Calculated properties

m-hafnium(IV) oxide, Si–Cu defect pair (Si<sub>Hf</sub>–Cu<sub>i</sub>), charge -1, atom: Cu with 5 O at 2.04 to 2.42 Å, 1 Si at 2.16 Å and 3 Hf at 2.73 to 2.80 Å, part of the defect | r2SCAN ΔSCF (remark: such values missed their lab check, which had only other elements) | Cu 2p BE shift referenced to the copper-on-hafnium defect with charge -3: 1.62 eV | initial-state component of the Cu 2p XPS chemical shift, referenced to copper substituting for hafnium in the -3 charge state: 2.12 eV | Cu 2p XPS shift due to final-state effects (referenced to copper substituting for hafnium in the -3 charge state): -0.50 eV